[r2SCAN] tantalum aluminum carbide (Ta2AlC) [P6_3/mmc], In-for-Ta substitution (InTa): magnetic moment of In = 0 μB, relaxation volume = 5.3 Å³, shortest In-C distance = 2.57 Å, shortest In-Al distance = 2.70 Å, shortest In-Ta distance = 3.09 Å